Calculated properties

Sr12Tl10O17 (20-1) surface in C2/m, no. 12; r2SCAN; ionisation energy: 5.3 eV
NiCuO2 (100) surface in C2/m, no. 12; r2SCAN+U+rVV10; ionisation energy: 5.4 eV
chalcopyrite CuAlS2 in I-42d, (110) surface; r2SCAN+rVV10; ionisation energy: 5.7 eV
ScGaO3 in Pnma, (112) surface; r2SCAN; ionisation energy: 6.8 eV
monoclinic Lu2O3 (20-1) surface; r2SCAN; ionisation energy: 6.5 eV
Tl6Cd2Br3Cl7 in Cm, (010) surface; r2SCAN+rVV10; ionisation energy: 6.3 eV
TaBaRbO4 (001) surface in P4/nmm, no. 129; r2SCAN; ionisation energy: 3.7 eV
Hf3N4 (100) surface in Fd-3m, no. 227; r2SCAN; ionisation energy: 4.7 eV
VBO4 (100) surface in I-4, no. 82; r2SCAN; ionisation energy: 8.9 eV
WTl2O6 (100) surface in P21/c, no. 14; r2SCAN; ionisation energy: 7.3 eV
TiCoNaO4 (010) surface in P21/m, no. 11, nonmagnetic calculation; r2SCAN; ionisation energy: 2.2 eV
LaLu(BO3)2 in P-1, (001) surface; r2SCAN; ionisation energy: 6.1 eV